crystal & system & functional & remark & result \\
\hline
zinc monoxide (ZnO) & V_Zn-N_O pair & HSE & N_O–v_Zn(+3) can rearrange into a lower defect; N_O–v_Zn can rearrange into a lower defect; the host may rearrange around N_O(+3) & pairing energy (positive means attraction) for (N_O–V_Zn)^••• from N_O^••• + V_Zn^× 5.27 eV \\
A-lanthanum sesquioxide & V_La-N_O pair & HSE & - & pairing energy (positive means attraction) for Fermi energy at the conduction band edge -0.71 eV \\